tetragonal In₃GaAl₂Sb₆ [P-4m2, #115] | PBEsol | elastic Debye temperature 226.8 K